First-principles data

Within MACE-MPA-0 (machine-learned potential), orthorhombic MgPd4Pt [Cmmm] (remark: without LO-TO splitting) is found to have an ω_max(Γ) of 248 cm^-1.

tetragonal Ir4Sc3Ti [P4/mmm] was studied in r²SCAN, where its a equals 3.109 Å, its lattice constant c equals 13.42 Å, its mass density equals 12.18 g/cm³, its ⟨d_NN⟩ equals 2.724 Å and its smallest interatomic separation equals 2.668 Å.

tetragonal Cu6Ge2Y [P4/mmm] was studied in HSE, where its near-Fermi-level density of states (DOS, window half-width ≈ 0.4 eV) equals 0.258 states/eV per atom.

trigonal Mo5Ta(11-20) [P-3m1] (d_slab = 4.5 Å) was studied in r²SCAN, where its surface formation energy equals 2.97 J m-2.

Neutral rhodium on the magnesium site in tetragonal Ge2MgRh2Sr [P4mm] (24-atom supercell, referenced to the pure elements) was studied in HSE (remark: doubtful: it includes the strain energy of another functional's geometry), where its formation energy equals 0.46 eV.

Within r²SCAN, a substitutional bismuth impurity at the cadmium site (next to 1 Se and 3 Te) in trigonal Cd2SeTe [P3m1] (1 out of 16) (remark: doubtful: the moment doesn't fit the electron count, so bands are partly filled on this k-mesh) is found to have a M_tot per cell of 0.778 Bohr magnetons and a maximum spin magnetic moment on a single atom of 0.269 Bohr magnetons.

The (100) surface of TlPbBr3 [Cmcm] (8.7 Å film) was studied in HISS+SOC, where its CBM depth below vacuum equals 3.50 eV.

tetragonal Cu2HfTi3(110) [P4mm] (d_slab = 4.2 Å) was studied in HSE, where its near-Fermi-level density of states (DOS, window half-width ≈ 0.2 eV) equals 0.998 states/eV per atom.

Within optB88-vdW, a substitutional platinum impurity at the nickel site in tetragonal Ga5Ni [I4/mcm] (1 out of 4) (remark: doubtful: it includes the strain energy of another functional's geometry) is found to have a substitution energy E_sub of -0.71 eV.

Within HSE, Ni substituting for Cu in NbCo2Cu [Fm-3m] (1 in 8) is found to have a substitution energy E_sub of 0.35 eV.

Within PET-OMAD-S+D3(BJ) (machine-learned potential), trigonal Ga2Mg2S5 [P-3m1] is found to have a volume of 19.0 A^3/atom.

cubic Bi3Ga4P [P-43m] was studied in r²SCAN, where its ΔE_f equals -0.07 eV atom⁻¹.

epsilon-FeSi-type NiSi(001) (d_slab = 4.5 Å) was studied in r²SCAN, where its work function φ equals 4.80 eV. Experimentally, NiSi (Pnma) has a work function of 4.82 eV.

Within HSE, tetragonal GaRu2W(110) [P4/mmm] (d_slab = 6.3 Å) is found to have a near-Fermi-level density of states (DOS, window half-width ≈ 0.2 eV) of 0.621 states/eV per atom.

A neutral aluminum vacancy (6-fold site) in monoclinic Al3InMg2O8 [C2/m] (28-atom supercell, referenced to the pure elements) was studied in GGA-PBEsol, where its formation energy equals 11.99 eV.

A neutral Pd-on-Cu antisite (site 2 of 2) in Y5PdCu4 [P4/mmm] (40-atom cell, from the pure elements) was studied in PET-OMat-S (machine-learned potential), where its formation energy equals -1.26 eV.

Within r²SCAN, cubic MnMoV2(110) [Fm-3m] (d_slab = 6.2 Å) (remark: doubtful) is found to have a net spin moment of 0.16 Bohr magnetons per atom.

monoclinic CaMgO4 [P2_1/c] was studied in HSE, where its mass density equals 3.188 g/cm³, its ⟨d_NN⟩ equals 1.708 Å, its a equals 5.109 Å, its b-axis lattice constant equals 5.057 Å, its lattice constant c equals 5.176 Å and its β (conventional cell) equals 90.30 °.

hexagonal As2MnSc6(10-10) [P-62m] (d_slab = 12.5 Å) was studied in GGA-PBEsol, where its computed bandgap equals 0.00 eV.

A neutral tellurium vacancy (site 4 of 7) in rhombohedral Cd2Te7Zn5 [R3m] (42-atom supercell, referenced to the pure elements) was studied in GGA-PBEsol, where its formation energy equals 2.15 eV.

A neutral As interstitial in In4Ga2PAs5 [P1] (36-atom cell) was studied in r²SCAN, where its computed width of the largest electronic gap close to E_F equals 0.583 eV and its computed E_LUMO − E_HOMO equals 0.000 eV.

Within optB88-vdW, trigonal Al2PbSnTi12 [P3m1] is found to have a near-Fermi-level density of states (DOS, window half-width ≈ 0.4 eV) of 1.155 states/eV per atom.

Within MGGAC, In substituting for Si (site 1 of 10) in GeSi13C2 [Cm] (1 in 26) is found to have a near-Fermi-level density of states (DOS, window half-width ≈ 0.4 eV) of 0.090 states/eV per atom.

A substitutional strontium impurity at the yttrium site in thortveitite-type O7Si2Y2 (1 out of 6) was studied in GGA-PBEsol, where its M_tot per cell equals 0.986 Bohr magnetons and its maximum spin magnetic moment on a single atom equals 0.151 Bohr magnetons.